a dielectric-dependent hybrid + spin-orbit coupling gives the Y0.5Bi0.5ScO3–CaSnO3 heterointerface, (001) orientation, at the in-plane lattice constant of CaSnO3 a valence band offset (first layer relative to the second layer) of 1.793 eV, a computed E_g(first layer) of 4.193 eV and a computed E_g(second layer) of 4.986 eV. r2SCAN+rVV10 with HSE06 band edges predicts that the cubic BN(110)/rhombohedral CsICl2(11-20) heterojunction has a valence band offset (film relative to the substrate) of -1.48 eV and a conduction band offset (film relative to the substrate) of 1.10 eV. r2SCAN+rVV10 with HSE06 band edges predicts that Pb(111) on MgO(001) (rock salt structure) has an n-SBH of 3.66 eV. r2SCAN+rVV10 gives orthorhombic BaSiO3(001) deposited on orthorhombic As2SO6(001) a work per unit area to separate the interface into two free surfaces of 0.42 J/m2, a minimum distance across the interface d_min of 2.17 Å and a dipole potential step across the interface of -1.35 eV. r2SCAN+rVV10 predicts that rhombohedral Cs2O(10-14) deposited on monoclinic HfO2(111) has a work per unit area to separate the interface into two free surfaces of 0.88 J/m2, a minimum distance across the interface d_min of 1.88 Å and a dipole potential step across the interface of -2.69 eV. r2SCAN with HSE06 band edges gives YIn on a ZnO(0001) substrate (remark: this method failed its lab check) an n-SBH of 0.57 eV and a p-SBH of 1.93 eV. r2SCAN+rVV10 gives P42/mnm SnO2(100) on Pn-3m Ag2O(110) a work per unit area to separate the interface into two free surfaces of 1.37 J/m2, a minimum distance across the interface d_min of 2.07 Å and a dipole potential step across the interface of 2.27 eV. r2SCAN+rVV10 predicts that cubic AlP(100) deposited on tetragonal Pb2ZrTiO6(100) [perovskite (110)] has a minimum distance across the interface d_min of 1.70 Å. r2SCAN+rVV10 with HSE06 band edges gives the hexagonal perovskite Ba5Ta4O15(0001)/hexagonal ScAl3C3(0001) heterojunction a valence band offset (film relative to the substrate) of -4.01 eV and a conduction band offset (film relative to the substrate) of -0.39 eV. r2SCAN+rVV10 gives CsCl-type YbIn(110) deposited on cubic GaP(110) (remark: this method failed a lab check: work of separation) a work per unit area to separate the interface into two free surfaces of 1.66 J/m2. r2SCAN+rVV10 predicts that orthorhombic SrHfO3(001) deposited on cubic NiAl(110) (remark: this method missed its lab check) has a high-frequency relative permittivity ε_∞ of the film normal to the interface of 4.13. r2SCAN+rVV10 with HSE06 band edges gives the monoclinic LaTaO4(100)/hexagonal Si3N4(10-10) heterojunction a valence band offset (film relative to the substrate) of -2.93 eV and a conduction band offset (film relative to the substrate) of -3.72 eV.